Simulation summary

[r²SCAN] As3H4MnNS6 [R3], biaxial ε∥ = +0.75%, (0001) plane: mean electron effective mass = 1.01 electron masses
[r²SCAN+D3(BJ)] InGeS3 [P-31m]: mean electron effective mass = 0.21 electron masses
[HSE06] Cu2GaInO4 [P-6m2]: mean electron effective mass = 0.48 electron masses
[r²SCAN+D3(BJ)] C9H5N [P-1], biaxial ε∥ = -1.5%, (010) plane (remark: doubtful): mean electron effective mass = 1.34 electron masses
[SCAN] AlCu2GaS2Se2 [C2]: mean electron effective mass = 0.17 electron masses
[rev-vdW-DF2] AlGaSe3 [Cmc2_1] (remark: doubtful): mean electron effective mass = 0.13 electron masses
[PBEsol] cadmium zirconate (CdZrO3) [Pnma]: mean electron effective mass = 0.35 electron masses
[MS-PBEl] tungsten(IV) selenide (WSe2) [P-6m2], at p = 1.5 GPa: mean electron effective mass = 0.50 electron masses
[r²SCAN+rVV10] manganese monosulfide (MnS) [R-3m], using the MnSe cell parameters: mean electron effective mass = 1.26 electron masses
[rVV10] neon (Ne) [Fm-3m], at p = 4.5 GPa: mean electron effective mass = 0.70 electron masses [observed: Ne (solid, Fm-3m) at ambient pressure: electron mass = 0.5 m_e (from Wannier series of CH3I impurity, impurity exciton spectra)]
[HLE16] BeMg3S2Se2 [R3m]: mean electron effective mass = 0.33 electron masses
[LDA] Na2S4SiZn [Pc], using the Ag2ZnSiS4 cell parameters: mean electron effective mass = 0.30 electron masses
[LDA] I2La2Pb [R-3m]: mean electron effective mass = 0.35 electron masses
[PBEsol+D3(BJ)] C6F8O4 [P-1], ε_[100] = -3%, uniaxial (remark: doubtful): mean electron effective mass = 5.00 electron masses
[PBEsol] zinc(II) sulfide (ZnS) [P6_3mc], ε_[1-100] = +1.5%, uniaxial: mean electron effective mass = 0.17 electron masses [observed: unstrained ZnS (phase not stated): electron mass = 0.27 m_e]
[r²SCAN] Ge2O5Sc2 [P-3m1]: mean electron effective mass = 0.60 electron masses
[TASK] Li2PbNb2O7 [I4/mmm]: mean electron effective mass = 0.49 electron masses
[HSE06+D3] HfS4Se6Sn4 [P3m1], using the Sn4GeS4Se6 cell parameters: mean electron effective mass = 0.43 electron masses
[HSE06+D3] N [P63/mmc], at 0.5 GPa: mean electron effective mass = 1.46 electron masses
[WC] cubic lanthanum gallium oxide: mean electron effective mass = 0.59 electron masses
[r²SCAN] BrHN2Sr4 [R-3m]: mean electron effective mass = 0.79 electron masses
[rev-vdW-DF2] gallium monosulfide (GaS) [Cmcm] (remark: doubtful): mean electron effective mass = 0.19 electron masses
[EV93] Cs2SnBrCl3I2 [Amm2]: mean electron effective mass = 0.54 electron masses
[mBJ] Al3AuIn2Se8 [P-4], using the AgAl3In2Se8 cell parameters: mean electron effective mass = 0.25 electron masses
[rVV10] C4H6 [C2/m], biaxial ε∥ = -2.25%, (001) plane: mean electron effective mass = 0.68 electron masses
[vdW-DF-C09] SnSe [P21/m], -3% uniaxial strain along [100]: mean electron effective mass = 0.20 electron masses
[vdW-DF2] otavite (cadmium(II) carbonate) [R-3c]: mean electron effective mass = 0.52 electron masses
[HSE06+D3] ClGaS [Amm2], +1.5% (001) biaxial strain, out-of-plane dimension fixed: mean electron effective mass = 0.34 electron masses
[LDA] CN6O [Pnma] (remark: doubtful: the differences between the cells may be largely numerical noise or rounding): mean electron effective mass = 3.09 electron masses
[vdW-DF3-opt2] Al6Si5 [R-3c], at p = 10 GPa: mean electron effective mass = 0.22 electron masses
[LDA] C14H4S12 [P-1], -3% biaxial strain in the (001) plane, other dimensions held: mean electron effective mass = 2.21 electron masses
[SCAN+rVV10] CdHg2MgSe4 [Pmm2]: mean electron effective mass = 0.05 electron masses